DFT results

tetragonal Ca4PdAg (P4/mcc) by r2SCAN meta-GGA (remark: metallic, and in good metals electrons carry most of the heat) -> B/G 2.27, speed of sound (longitudinal) 3.88 km s⁻¹, sound velocity vT (shear mode) 2.04 km s⁻¹, average sound speed v_avg 2.28 km s⁻¹, TD 220 K, amorphous limit of the lattice thermal conductivity 0.47 W/m-K
tetragonal Ca2Pd3PtSi4 (P-4m2) by r2SCAN meta-GGA (remark: metallic, and in good metals electrons carry most of the heat) -> B/G 3.28, speed of sound (longitudinal) 4.93 km s⁻¹, sound velocity vT (shear mode) 2.30 km s⁻¹, average sound speed v_avg 2.59 km s⁻¹, TD 297 K, amorphous limit of the lattice thermal conductivity 0.79 W/m-K